Computed values

Ca28Ga11 [Imm2, no. 44]; r²SCAN; E_form -0.36 eV per atom
Sc4AuGeC2 [P-6m2]; r²SCAN; E_form -0.73 eV per atom
La2Au4Al3Sn [P-4m2]; r²SCAN; E_form -0.78 eV per atom
YCo3Si2 [Imma, no. 74]; r²SCAN; E_form -0.61 eV per atom
Ti2TaRh [P4/mmm, no. 123]; r²SCAN; E_form -0.46 eV per atom
Li4Au2InAl [P-4m2]; r²SCAN; E_form -0.53 eV per atom
Sc4IrZn2Al [R-3m, no. 166]; r²SCAN; E_form -0.64 eV per atom
CaPb [P4/mmm, no. 123]; r²SCAN; E_form -0.66 eV per atom [lab value: formation enthalpy = -119.66 kJ/mol (298 K)]
ordered RhSn0.5Si0.5 [P2_1/c, no. 14]; r²SCAN; E_form -0.70 eV per atom
CaV(CO3)2 [R-3]; r2SCAN+U; E_form -2.21 eV per atom
CsTl3(SeO3)2 [P-3, no. 147]; r²SCAN; E_form -1.04 eV per atom
CaY5 [Cm, no. 8]; r²SCAN; E_form 0.04 eV per atom